Computed values

Co$_{4}$N (Pm$\bar{3}$m), +2% strain applied along the [111] axis
functional: GGA-PBEsol
magnetic moment: 1.24 μB per atom

VS$_{2}$ (Pa$\bar{3}$), at the lattice parameters of MnS$_{2}$
functional: GGA-PBEsol
magnetic moment: 0.45 μB per atom

Gd$_{2}$BiO$_{2}$ (I4/mmm), +0.5% strain applied along the [001] axis
functional: BEEF-vdW
magnetic moment: 2.79 μB per atom

tau-MnAl
functional: GGA-PBEsol
magnetic moment: 1.13 μB per atom